First-principles data

| compound | symmetry | case | method | remark | site-projected net spin of p character (PAW sphere) [electrons] |
|---|---|---|---|---|---|
| tetragonal HfSiO₄ | I4₁/amd | La substituting for Hf neighboring H at an interstitial site, charge +1, spin 1/2, about C1 symmetry, nucleus: O with 1 Si at 1.65 Å and 1 Hf at 2.08 Å, with the most spin | HSE | the defect's images may have set the spin's place | 0.468 |